Crystal  Symmetry  Case  Functional  Remark  Result
ordered Hf0.5Zr0.5Se2  -  sheet, uniaxial strain of -1.2% in the sheet plane, transverse to the shortest primitive vector  HSEsol  -  calculated band-gap energy 0.86 eV
WReSe2Te2  P3m1  -  DFT (LDA)  doubtful: it includes the strain energy of another functional's geometry  formation energy from the elements -0.12 eV atom⁻¹
Y2La4O9  R3  -  DFT-r2SCAN  without LO-TO splitting  highest optical phonon frequency at Γ 547 cm^-1
SnCoS3  R3c  in the ferromagnetic phase  DFT-PBE  doubtful  DOS near EF (about ±0.2 eV) 0.243 states/eV per atom; spin polarisation in the vicinity of the Fermi level 40.59 %
CdCaSSe  Pmm2  -  DFT-PBE  -  static dielectric constant ε0 8.4
ordered In0.25Ga0.75N  Cm  (100) biaxial strain, ε = +0.5%  GFN1-xTB (tight binding)  -  cell volume per atom 14.0 Å3/atom
Ca2MnZnO6  P4/mmm  -  DFT-PBEsol  -  calculated band-gap energy 0.00 eV
Al3Zr2C4  P63/mmc  -  r2SCAN+SOC  doubtful: it includes the strain energy of another functional's geometry  formation energy from the elements -0.66 eV atom⁻¹